First-principles data

Calculations on Cl segregated at the Σ9 (221)[1-10] symmetric tilt grain boundary in fcc Cu (one segregated atom for every 0.77 nm² of boundary) with DFT-r2SCAN (remark: this method missed its lab check) yield a min E_seg vs. substitutional solute in bulk Cu (E_seg < 0: segregation favored) of -0.78 eV.